Simulation summary

r²SCAN+rVV10 gives NiAl31Bi16P16 (C2) a calculated energy gap of 0.06 eV.

HSE06 predicts that triclinic Y₇NbSi₈O₂₈ (P1) has a calculated energy gap of 2.23 eV.